DFT-PBEsol run on ScCu2Si2 (No. 139), Ti_Sc center, substituted fraction x = 1/5 finished: density of states within about 0.4 eV of the Fermi level = 0.264 states/eV per atom
WC run on HfZrAg2 (No. 99) finished: density of states within about 0.4 eV of the Fermi level = 0.536 states/eV per atom